Task: estimate the r2SCAN+rVV10 result for the etch step (*Si)SiF3 + *Si-F → *Si + *Si + SiF4(g) (SiF4 leaving, with a neighbour's F; once the site has reacted with 2 F2) on Si(100)-(2×1) surface with every surface dimer terminated by one F per atom (A = 1.18 nm² per surface cell).
Answer: Si-F separation at the saddle point (bond formed in the reaction) 1.66 Å, silicon-fluorine distance in the transition-state geometry, for the bond that breaks 2.11 Å, Si–Si distance at the saddle point, bond broken by the reaction 2.94 Å and lower bound on the barrier's imaginary frequency along the reaction coordinate at the transition state 163 cm-1